DFT results

Formula & Space group & System & Method & Remark & Energy of formation [eV/atom] \\
\hline
Zr4Ag3Pt5Sn4 & P-43m & - & DFT-r2SCAN & - & -0.58 \\
C18H10Cl2N2O4 & P21/c & - & r²SCAN+rVV10 & doubtful: it includes the strain energy of another functional's geometry & -0.21 \\
C-type Lu2Si2O7 & - & - & DFT-HSE06 & - & -3.40 \\
Cr2PtPdNi2 & P4/mmm & - & PET-OMat-S (machine-learned potential) & not the ground state & 0.04 \\
Ba3Pd2Zn2 & Immm & - & DFT-PBEsol & - & -0.40 \\
Pb6SSe4Te & P3m1 & - & DFT-r2SCAN & - & -0.64 \\
Ru4PtNi & Cm & ordered, space group Cm, 50% unlike pairs & DFT-HSE06 & doubtful: it includes the strain energy of another functional's geometry & 0.16 \\
Ca2In6SiGe & Amm2 & - & DFT-PBEsol & - & -0.14 \\
In3BP4 & Amm2 & - & SCAN & doubtful: it includes the strain energy of another functional's geometry & -0.07 \\
BaSrSnS4 & P21/m & - & PET-MAD-S 1.6 (machine-learned potential) & - & -1.69 \\
BaLaFeNbO6 & I-4 & - & DFT-PBEsol & - & -2.75 \\
BaPbTa2O6 & P4/mmm & - & DFT-HSE06 & doubtful: it includes the strain energy of another functional's geometry & -2.50 \\
Ti2CoSi2 & P4/mbm & - & TM & - & -0.86 \\
Sb6SeTe8 & P3m1 & - & r²SCAN+rVV10 & - & -0.14 \\
Pb3SeSI2 & Cm & - & DFT-r2SCAN & - & -0.77 \\
ordered Nb0.25Ta0.75B & Pmm2 & - & vdW-DF3-opt2 & - & -0.82 \\
ZnLa2MnO6 & R-3 & - & DFT-PBEsol & - & -2.66 \\
InPtAu6 & I4/mmm & - & MACE-MPA-0 (machine-learned potential) & - & -0.09 \\
In2Al4N5P & P3m1 & - & WC & doubtful: it includes the strain energy of another functional's geometry & -0.72 \\
Cs2Li4Ac2BiSb3 & Cm & - & r²SCAN+D3(BJ)-ATM & doubtful: it includes the strain energy of another functional's geometry & -0.95 \\
WMoIr2Ru4 & Amm2 & - & optB88-vdW & doubtful: it includes the strain energy of another functional's geometry & -0.20 \\
Ga3Al2N3Sb2 & Cm & - & TPSS & doubtful: it includes the strain energy of another functional's geometry & -0.29 \\
MnMgGe & I4mm & - & DFT-r2SCAN & - & 0.03 \\
CaAuCd3 & I4mm & - & DFT-r2SCAN & - & -0.38 \\